First-principles data

## Be (P63/mmc), (11-20) surface, 15.8 Å slab, with a stepped cut in a cell of 3.57 × 7.84 Å, for the Be atom 2.13 Å below the outermost atom
r²SCAN results
d$_{min}$(Be-Be): 2.132 angstrom